- gaseous TaEtCl3⁻, triplet, anion of: trichloro(ethyl)tantalum: ωB97X-D3(BJ) (remark: a ground state's spin is unsure) Ta–C interatomic distance (central atom to ligand) 2.181 Å, Ta–Cl interatomic distance (central atom to ligand) 2.394 Å, smallest C–Ta–Cl bond angle 101 degrees, maximum C-Ta-Cl angle 107 degrees, smallest Cl–Ta–Cl bond angle 110 degrees, maximum bond angle θ(Cl-Ta-Cl) 115 degrees
- GaMe3 adsorbed on amorphous Al2O3 with 7.2 F per nm², coverage 0.90 per nm², reacted: split into GaC2H6 (on F) and CH3 (on Al), 1 Ga-C bond opened: RPBE-D3//r²SCAN+rVV10 (remark: not checked against measurements; one small patch, and a learned potential made the glass; the surface is metastable, as it has a lower form; other products may be lower) reactive chemisorption energy, gas-phase reference (negative = exothermic) -1.01 eV